Calculations on a cubic InP(111)B/cubic AlAs(111)A stack, coincidence cell 3 with r2SCAN+rVV10 (remark: not checked against measurements) yield a valence offset (film less substrate) of 0.13 eV and a conduction offset (film less substrate) of -0.50 eV.
Calculations on crystalline V3Al on amorphous ZrO2 with 7 O/nm² between them with DFT (r2SCAN) (remark: a learned potential made the glass; this method failed its lab check) yield an effective work function of 3.878 eV.
With DFT (r2SCAN), we obtain for MoPt2Si3/GaAs(110) an interface energy of 0.97 J/m².
Calculations on TiCr2/GaN(0001) with r2SCAN with HSE06 band edges (remark: this method failed its lab check) yield an electron barrier of 0.56 eV and a hole barrier of 2.60 eV.
Calculations on the interface between crystalline Hf3ZrN4 and a-Al2O3 with DFT (r2SCAN) (remark: a learned potential made the glass) yield a work function of the parted electrode of 4.711 eV and a unrelaxed work of separation of 0.885 J/m².
Calculations on the cubic Mo3Si(100)/tetragonal SrMoO4(101) interface with r2SCAN+rVV10 with HSE06 band edges (remark: this method failed a lab check: a barrier's change between two metals on one substrate) yield an electron barrier of 0.71 eV and a hole barrier of 4.48 eV.
With r2SCAN with HSE06 band edges, we obtain for Ti5Si3/In2AsP(110) (remark: this method failed a lab check: a barrier's change between two contacts on one III–V crystal; this method failed a lab check: a barrier's change between two nitrides or other such compounds on Si or Ge) an electron barrier of -0.23 eV and a hole barrier of 0.98 eV.
Calculations on R-3m Bi2Te3(0001) on R3m InSe(0001) with r2SCAN+rVV10 yield a work of separation of 0.20 J/m², a shortest distance across of 3.59 Å and an interface dipole of -0.01 eV.
Calculations on Sn/Si(001) with DFT (r2SCAN) yield an interface energy of 0.65 J/m².
With HSE06 + spin-orbit coupling, we obtain for the Al0.4375Ga0.5625As0.625P0.375/Al0.5Ga0.5As0.5P0.5 interface, pseudomorphic on GaAs(001) an electron barrier from the first layer into the second of -0.088 eV, a hole barrier from the first layer into the second of 0.089 eV, a calculated first layer's gap of 1.873 eV and a calculated second layer's gap of 1.873 eV.
With DFT (r2SCAN), we obtain for Na as an interstitial at the interface of Ge on Si(001) (1.69×10¹⁴ per cm²) a segregation energy (from the interior of Si) of -0.29 eV, a segregation energy (from the interior of Ge) of -0.08 eV and a partition energy (inside Ge less inside Si) of -0.22 eV.
With r2SCAN+rVV10, we obtain for F-43m SiC(110) on R-3m Sb2Te3(0001) a work of separation of 0.66 J/m², a shortest distance across of 2.15 Å and an interface dipole of 0.68 eV.